Computed values

crystal, symmetry, method, remark, result
monoclinic BCBF (BaCa(BO3)F), Cm, r2SCAN, -, average electron effective mass 0.58 m₀
ScNaGe2O6 pyroxene, -, r2SCAN shifted to the HSE06 gap, -, n(0) 1.76; high-frequency dielectric constant 3.09; n at 589 nm 1.78; Δn (long-wavelength limit) 0.041; refractive-index anisotropy at 589 nm 0.044; Abbe number (ν_d) 47
rhombohedral intermetallic BaCu2Sn, R-3m, r2SCAN, -, 5p orbital population per Ba atom (occupied states) 6.0; occupied Ba 5p band center relative to the Fermi level -14.28 eV; 3d orbital population per Cu atom (occupied states) 9.8; occupied Cu 3d band center relative to the Fermi level -3.28 eV; 5s orbital population per Sn atom (occupied states) 1.5; occupied Sn 5s band center relative to the Fermi level -8.04 eV
orthorhombic strontium calcium zinc silicide (SrCaZnSi3), Fmmm, r2SCAN, -, C11 161 GPa; C12 24.0 GPa; C13 50.3 GPa; C22 94.7 GPa; C23 22.2 GPa; C33 160 GPa
orthorhombic radium lanthanum copper sulfide (RaLaCuS3), Cmcm, r2SCAN+rVV10, -, density-of-states mass of conduction electrons 0.66 m₀; effective density of states at the conduction band edge at 300 K 1.3e+19 per cm³; gap to the next-higher conduction band 0.50 eV; m_h 1.7 m₀; m_h* (DOS) 1.8 m₀; effective density of states in the valence band at 300 K 5.9e+19 per cm³
tetragonal hafnium platinum antimonide (HfPt5Sb), P4/mmm, r2SCAN, -, 5p orbital population per Sb atom (occupied states) 3.3; occupied Sb 5p band center relative to the Fermi level -5.01 eV
monoclinic In3Se2S2, C2/m, r2SCAN, "metallic, and in good metals electrons carry most of the heat", K/μ 1.67; longitudinal sound velocity 3.96 km s⁻¹; shear-wave speed c_s 2.28 km s⁻¹; average sound velocity 2.53 km s⁻¹; Debye temperature θ_D 262 K; lower limit of lattice thermal conductivity 0.57 W/(m K)
orthorhombic cesium zinc oxide (Cs2Zn3O4), Ibam, r2SCAN, -, modulus of the oxygen nuclear quadrupole coupling e²Qq/h 2.09 MHz; highest-frequency O NQR line 0.617 MHz
monoclinic copper diselenite (CuSe2O5), P2_1/c, r2SCAN+U, -, theoretical min. direct gap 2.35 eV
hexagonal intermetallic MgNi3Sn2, P6/mmm, r2SCAN, -, average Bader volume of Mg 7.6 Å³; average Bader volume of Ni 16.5 Å³; average Bader volume of Sn 21.6 Å³
tetragonal strontium europium titanium oxide (SrEu2Ti2O7), I4/mmm, r2SCAN, -, hole effective mass in the ab plane 24 m₀
tetragonal FeCu2SiS4, I-42m, r2SCAN, -, formation energy -0.58 eV atom⁻¹
orthorhombic zirconium vanadium boride (ZrVB4), Pbam, r2SCAN, -, average Bader volume of Zr 12.0 Å³; average Bader volume of V 8.7 Å³; average Bader volume of B 8.8 Å³
Cs2PtI4Br2, I4/mmm, r2SCAN+rVV10, -, V/N 38.2 Å3/atom
tetragonal intermetallic Hf2CoNi, P4/mmm, r2SCAN, -, wavelength at the reflectance minimum 450 nm; reflectance at the dip 41 %
rhombohedral lithium mercury zinc chloride (Li2HgZnCl6), R3, r2SCAN shifted to the HSE06 gap, -, absorption threshold for vertical transitions at α = 1 μm⁻¹ 3.75 eV; theoretical offset of the absorption onset above the band gap 0.18 eV; absorption threshold for vertical transitions at α = 10 μm⁻¹ 4.28 eV; 589 nm absorption coefficient due to k-conserving transitions 0.00 per μm; η_max of an ideal 0.5 μm thick solar cell (direct transitions only) 0.6 %
cubic intermetallic ScMgRh2, Fm-3m, r2SCAN, -, Im ε_inter at ħω = 0.5 eV 14; Im ε_inter at ħω = 0.75 eV 57; Im ε_inter at ħω = 1 eV 22; Im ε_inter at ħω = 1.25 eV 20; Im ε_inter at ħω = 1.5 eV 22; Im ε_inter at ħω = 2 eV 11
orthorhombic potassium lithium thorium selenide (KLiThSe3), Cmcm, HSE06, -, theoretical min. direct gap 3.16 eV; theoretical SOC-corrected band gap 3.02 eV; theoretical minimum direct band gap with spin-orbit coupling 3.15 eV
tetragonal Ca2SrSiO, P4/mmm, r2SCAN, -, 3p orbital population per Si atom (occupied states) 4.4; occupied Si 3p band center relative to the Fermi level -1.59 eV; 2p orbital population per O atom (occupied states) 5.4; occupied O 2p band center relative to the Fermi level -5.09 eV
Na2Mn2S3, C2/c, r2SCAN, -, C46 -0.1 GPa
tetragonal Ru2LaSiP, I4mm, r2SCAN, -, unscreened Drude plasma frequency ħω_p 4.03 eV; minimum Drude plasma frequency over polarization directions 3.28 eV; first (lowest) plasmon energy 16.01 eV; absorptance averaged over the solar spectrum in the opaque limit 52 %; luminous transmittance T_lum for a 10 nm thin film 28 %; hyperbolic window width 0.00 eV
monoclinic BeNa2SiO4, P2_1/c, HSE06, -, theoretical band gap 6.53 eV
triclinic LaSe2I2, P-1, r2SCAN+rVV10, -, Se–Se nearest-neighbor distance 2.27 Å; distance between the nearest lanthanum and selenium atoms 3.09 Å; distance between the nearest lanthanum and iodine atoms 3.17 Å
monoclinic Sn8O13P2, C2/m, r2SCAN, -, V/N 16.3 Å3/atom